{"compound": "corundum (alumina)", "system": "vanadium-for-Al substitution, charge +2", "method": "hybrid DFT (HSE06)", "distance from V to O (the 3 nearest O) [Å]": 1.76, "stretching force constant between V and O (the 3 nearest O) [eV/Å²]": 16.6, "distance from V to O (the 4th to 6th nearest O) [Å]": 1.99, "stretching force constant between V and O (the 4th to 6th nearest O) [eV/Å²]": 2.3}